Ta substituting for Al at the Σ3 (112)[1-10] symmetric tilt grain boundary in CsCl-type RuAl, 1.15 solute atoms/nm² by DFT (r2SCAN) (remark: not checked against measurements) → segregation energy from the same sort of site in bulk RuAl (negative if bound) (most stable site) -0.13 eV